We ran PET-OMat-S (machine-learned potential) on the (311) surface of YbAl3 [Pm-3m] (7.6 Å film) and found that its surface energy is 1.3 J/m².

We ran PET-OMat-S (machine-learned potential) on the V_Cu^0 defect in CuRuSrO5 [C2/c, #15] (32-atom cell, from the pure elements) and found that its formation energy is 1.9 eV.

We ran LDA (VWN) on a sheet of NiSe2 [P-3m1, #164] (1 layer) (remark: doubtful: the gap is so narrow that the bands may be crossed or inverted) and found that its computed band gap is 0.0 eV.

We ran PBEsol+DMFT on the (001) surface of MnAu5Cu6 [Immm] (11.8 Å film) and found that its largest lasting moment of a d shell in the paramagnet is 3.754 μB and its largest instantaneous moment of a d shell is 3.850 μB.